DFT results

r2SCAN gives Cl$_{6}$Fr$_{2}$NaTl in Fm$\bar{3}$m an enthalpy of formation of -1.74 eV atom⁻¹. HISS gives the Al$_{2}$BaMgSi(100) surface in Imm2 (9.0 Å thick film) (remark: doubtful: it includes the strain energy of another functional's geometry) a specific surface energy of 0.72 J m-2. r2SCAN+D4 predicts that neutral antisite cadmium on the tellurium sublattice (site 6 of 6) in CdHgTe$_{2}$ in P3m1 (36-atom simulation cell) (remark: doubtful) has a total magnetization of the cell of 0.444 μB and a largest atomic spin magnetic moment of 0.054 μB. PBEsol gives Cu$_{5}$Ni$_{2}$Pt$_{7}$W$_{2}$ in I$\bar{4}$2m an enthalpy of formation of -0.08 eV atom⁻¹. r2SCAN gives the Bi$_{2}$GaIn$_{6}$(100) surface in C2/m (9.2 Å thick film) a DOS near E$_{F}$ (about ±0.2 eV) of 0.481 states/eV per atom. r2SCAN gives Pt substituting for Ni in SrNiCuZn in R3m (1 in 8) a substitution energy of -1.45 eV. r2SCAN predicts that Ag$_{4}$CaP$_{2}$ in P4$_{2}$/mnm has a volume of 18.7 Å³ per atom. HSE12s gives La$_{2}$Rh$_{3}$Si$_{4}$Zn in P$\bar{4}$m2 a DOS near E$_{F}$ (about ±0.4 eV) of 0.498 states/eV per atom.